crystal	space group	system	functional	remark	calculated minimum direct band gap [eV]	expt.
geikielite (MgTiO3)	-	-	LDA	-	3.585	band gap = 3.7 eV (298 K)
tetragonal AlB2N2P	#119	under biaxial strain of +2.4% in the (001) plane, other dimensions fixed	GGA-PBE	-	1.275	-
GaBP2	P3m1	+3% biaxial strain in the (0001) plane, other dimensions held	GW (G0W0@PBE)	-	1.498	-
tetragonal ordered Cd0.5Zn0.5S	#115	-	LDA	-	1.241	-
ZnH2O2	P-3m1	-	HSE06@PBE	-	4.922	-
NaN3	R-3m	+2% uniaxial strain along [11-20]	WC	doubtful: the cells may differ in a second way, such as a distortion that only some of them made, so their differences needn't come from the stated change	4.431	-
tetragonal ordered AlAs0.5Sb0.5	#115	under biaxial strain of +1.5% in the (001) plane, other dimensions fixed	PBE+D3(BJ)	-	0.687	-
tetragonal PbTiO3	-	-	GW (G0W0@PBEsol)	-	4.083	-